Simulation summary

PET-OMat-S (machine-learned potential) run on YFe (P63/mmc, hexagonal) finished: E_form = 0.07 eV per atom
PET-MAD-S 1.6 (machine-learned potential) run on SrCaZnP2 (Cmc21, orthorhombic) finished: E_form = -1.19 eV per atom
PBEsol run on Tl2CdGeS4 (I-42m) finished: E_form = -0.45 eV per atom
HSE06 run on HfAgSi2 (P4/nmm, tetragonal) finished: E_form = -0.28 eV per atom
r2SCAN run on WMo2Ru2 (I4mm, tetragonal) finished: E_form = 0.16 eV per atom
PBEsol run on Au2ZnSiS4 (I-4, tetragonal) finished: E_form = -0.36 eV per atom
HSE06 run on HgZn3Se4 (I-42m) finished: E_form = -0.72 eV per atom
r2SCAN run on Cu4PdSn (C2) finished: E_form = -0.07 eV per atom